Calculated properties

In2STe2 in Imm2 / r2SCAN+D4 / calculated direct gap E_g,dir: 1.509 eV
PtNbB in Cmcm, C incorporated on the B sublattice, on 1 of 10 sublattice sites / r2SCAN / a-axis length: 3.486 Å / lattice parameter b: 14.02 Å / c-axis lattice parameter: 3.100 Å / mean distance between the dopant and its 2 nearest neighbours: 1.665 Å / relative variation of the volume per atom: -0.371 %
Ga4PdSc5 (110) in P4/mmm, 7.0 Å slab / WC / density of states within about 0.2 eV of the Fermi energy: 1.192 states/eV per atom
Pt6MnY in P4/mmm, Zn incorporated on the Pt sublattice (next to 4 Mn and 8 Pt), on 1 of 24 sublattice sites / HSE06 / substitution energy: -0.74 eV
CuNiS4 in C2/c / r2SCAN+rVV10 / density of states within about 0.4 eV of the Fermi energy: 0.491 states/eV per atom
KZnP in P63/mmc, (11-20) surface, 10.1 Å film / r2SCAN+rVV10 / calculated direct gap E_g,dir: 1.632 eV
Ti5Ba2O9 in P4/mmm, La incorporated on the Ba sublattice, on 1 of 4 sublattice sites / HSE06 / density of states within about 0.4 eV of the Fermi energy: 0.206 states/eV per atom
CaLu2Po4 in P2/m, neutral Po vacancy (5-fold site), 28-atom cell / r2SCAN / average outward relaxation of the first-neighbor shell around the defect: -0.117 Å / maximum atomic displacement in the host lattice: 0.146 Å
Al3ZnBa, film with its surfaces parallel to the (100) planes, ~13 Å thick, outermost Zn replaced by Cd / PBEsol / electron work function: 3.61 eV
Ba2SnBiO6 in Fm-3m, neutral Sn-on-Bi antisite, 40-atom cell / r2SCAN / density of states within about 0.4 eV of the Fermi energy: 0.089 states/eV per atom
ZnN6 in C2, Mo substituting for Zn, 12.5% Mo / HSE06 / calculated maximum gap around the Fermi energy: 2.058 eV / calculated E_gap (HOMO-LUMO): 2.058 eV / net μ_spin per cell: 2 μ_B
VGa2O4 in Imma, Nb substituting for V, 1 in 4 / r2SCAN / a-axis length: 5.718 Å / lattice parameter b: 6.100 Å / c-axis lattice parameter: 8.521 Å / mean distance between the dopant and its 6 nearest neighbours: 2.168 Å / relative variation of the volume per atom: 1.954 %